PET-MAD-S 1.6+D3(BJ) (machine-learned potential) run on HfSiC2 (P63mc) finished: single-crystal elastic constant C44 = 58.45 GPa
MACE-MPA-0 (machine-learned potential) run on PbZrO2Se (P4/mmm) finished: single-crystal elastic constant C44 = 19.79 GPa, VRH Poisson's ratio = 0.305
PET-MAD-S 1.6 (machine-learned potential) run on CdHgS2 (P4/mmm), on the lattice of MgHgS2 finished: single-crystal elastic constant C44 = 29.98 GPa
AM05 run on CsCl-type LuAu finished: single-crystal elastic constant C44 = 55.70 GPa, VRH Poisson's ratio = 0.319, speed of sound (longitudinal, polycrystalline) = 3.471 km s⁻¹, polycrystalline transverse sound velocity = 1.788 km s⁻¹, Debye characteristic temperature from elastic data = 216.1 K
PET-OMat-S (machine-learned potential) run on Ba2SbTaO6 (P4/mmm) finished: single-crystal elastic constant C44 = 47.73 GPa, VRH Poisson's ratio = 0.281, speed of sound (longitudinal, polycrystalline) = 5.280 km s⁻¹, polycrystalline transverse sound velocity = 2.916 km s⁻¹, Debye characteristic temperature from elastic data = 387.5 K
SevenNet-0 (machine-learned potential) run on Zr10Al3As3 (P-62m) finished: single-crystal elastic constant C44 = 24.67 GPa, VRH Poisson's ratio = 0.384, speed of sound (longitudinal, polycrystalline) = 4.758 km s⁻¹, polycrystalline transverse sound velocity = 2.067 km s⁻¹, Debye characteristic temperature from elastic data = 254.0 K
GFN1-xTB (tight binding) run on ordered In0.4Ga0.6N (R3m) finished: single-crystal elastic constant C44 = 36.76 GPa
PET-MAD-S 1.6 (machine-learned potential) run on LiAgCl2 (P4/mmm) finished: single-crystal elastic constant C44 = 11.15 GPa, VRH Poisson's ratio = 0.363, speed of sound (longitudinal, polycrystalline) = 3.928 km s⁻¹, polycrystalline transverse sound velocity = 1.821 km s⁻¹, Debye characteristic temperature from elastic data = 224.9 K